DFT results

compound; method; remark; segregation energy referenced to the solute's lowest-energy site in bulk Ru (negative values favor segregation) [eV]
B diffusion along the (20-21)[1-210] symmetric tilt grain boundary in hcp Ru; DFT (r2SCAN); this method missed its lab check; -1.56